Calculated properties

SiMe3(NMe2) adsorbed on bare rutile TiO2(110), coverage 0.87 per nm², intact by r²SCAN+rVV10 => Bader charge on the adsorbate (net, positive for electron loss) 0.13 e, E_vac(after adsorption) − E_vac(before adsorption) -0.97 eV
HCl adsorbed on H-terminated diamond(111) (one H per surface C), coverage 1.14 per nm², intact by r²SCAN+rVV10 => Bader charge on the adsorbate (net, positive for electron loss) -0.02 e, E_vac(after adsorption) − E_vac(before adsorption) 0.45 eV
XeF2 on fluorinated β-phase Ga2O3(010) with terminal and bridging F densities of 2.9 and 8.7 nm⁻², coverage 0.73 per nm², intact by r²SCAN+rVV10 (remark: the surface is metastable, as it has a lower form) => Bader charge on the adsorbate (net, positive for electron loss) 0.10 e, E_vac(after adsorption) − E_vac(before adsorption) -0.61 eV
H atom adsorbed on Ir(111) at a CN precoverage of 6.8 nm⁻², 1.03 nm² cell by rev-vdW-DF2 (remark: the layer rearranges into a higher form than its reference, and a lower one may exist; the search may have missed a lower arrangement of the layer) => Bader charge on the adsorbate (net) 0.00 e, change in work function due to adsorption 0.40 eV, top harmonic vibrational frequency of the adsorbed species 2124 cm-1
adsorbed CH2CH on the Si-terminated (011) facet of IrSi (axes chosen so that b < a < c) by rev-vdW-DF2 => Bader charge on the adsorbate (net) -1.28 e, ΔΦ_ads at an area of 1.57 nm² per adsorbate -0.14 eV, top harmonic vibrational frequency of the adsorbed species 3006 cm-1
SiH2(NMe2)2 adsorbed on Ru(0001), with a full layer of H in fcc hollows, coverage 0.99 per nm², intact by r²SCAN+rVV10 => Bader charge on the adsorbate (net, positive for electron loss) 0.07 e, adsorbate-induced work function change -0.88 eV
OH/α-Al2O3(0001) (clean surface), coverage 0.73 per nm², intact by r²SCAN+rVV10 => Bader charge on the adsorbate (net, positive for electron loss) -0.73 e, E_vac(after adsorption) − E_vac(before adsorption) 0.24 eV, adsorbate spin magnetic moment from Hirshfeld partitioning (absolute value) 0.16 Bohr magnetons
SiHN(C(CH3)(NCH(CH3)2))(CH(CH3)2) adsorbed on Ni/Si-terminated NiSi(010) (axes b < a < c) by rev-vdW-DF2 => Bader charge on the adsorbate (net) -0.90 e, ΔΦ_ads at an area of 1.73 nm² per adsorbate -0.83 eV, top harmonic vibrational frequency of the adsorbed species 3031 cm-1
BuSH adsorbed on bare RuO2(110), coverage 0.85 per nm², intact by r²SCAN+rVV10 (remark: the slab's magnetism is unchecked; the slab's magnetism is probably much exaggerated; at best metastable, as a reacted form is lower in r2SCAN+rVV10) => Bader charge on the adsorbate (net, positive for electron loss) 0.30 e, adsorbate-induced work function change -1.03 eV, adsorbate spin magnetic moment from Hirshfeld partitioning (absolute value) 0.00 Bohr magnetons
N2 adsorbed on bare Si0.5Ge0.5(100), with buckled dimers (p(2×2)), coverage 0.82 per nm², intact by r²SCAN+rVV10 (remark: one random arrangement of the alloy) => Bader charge on the adsorbate (net, positive for electron loss) -0.32 e, E_vac(after adsorption) − E_vac(before adsorption) -0.16 eV
N2O adsorbed on fluorinated wurtzite ZnO(10-10), with 11.9 F per nm², coverage 0.75 per nm², intact by r²SCAN+rVV10 (remark: the surface is metastable, as it has a lower form) => Bader charge on the adsorbate (net, positive for electron loss) 0.00 e, E_vac(after adsorption) − E_vac(before adsorption) -0.13 eV
benzaldehyde adsorbed on α-cristobalite SiO2(101) with 2.4 OSiMe3 and 2.4 OH per nm², coverage 0.61 per nm², intact by r²SCAN+rVV10 (remark: distant slab atoms move, so it may depend on the cell's size; one of several forms of this termination; at best metastable, as a reacted form is lower in r2SCAN+rVV10) => Bader charge on the adsorbate (net, positive for electron loss) 0.04 e, E_vac(after adsorption) − E_vac(before adsorption) -0.42 eV
CH2CHO adsorbed on Cu(111) by rev-vdW-DF2 => Bader charge on the adsorbate (net) -0.52 e, ΔΦ_ads at an area of 0.9 nm² per adsorbate -0.42 eV, top harmonic vibrational frequency of the adsorbed species 3109 cm-1
hydroxylated rutile SnO2(110) with 4.7 terminal OH and 4.7 bridging OH per nm², with CO2 adsorbed, coverage 0.78 per nm², intact by r²SCAN+rVV10 => Bader charge on the adsorbate (net, positive for electron loss) -0.02 e, E_vac(after adsorption) − E_vac(before adsorption) 0.01 eV
atomic Cl adsorbed on chlorinated monoclinic HfO2(-111), with 2.3 terminal Cl and 6.9 bridging Cl per nm², coverage 0.76 per nm² by r²SCAN+rVV10 => Bader charge on the adsorbate (net, positive for electron loss) -0.24 e, E_vac(after adsorption) − E_vac(before adsorption) 0.36 eV, adsorbate spin magnetic moment from Hirshfeld partitioning (absolute value) 0.69 Bohr magnetons
MoCpCl2 adsorbed on Mo(110) by rev-vdW-DF2 (remark: some starts fell apart, so it may be short-lived) => Bader charge on the adsorbate (net) -1.03 e, ΔΦ_ads at an area of 1.12 nm² per adsorbate -0.81 eV, top harmonic vibrational frequency of the adsorbed species 3148 cm-1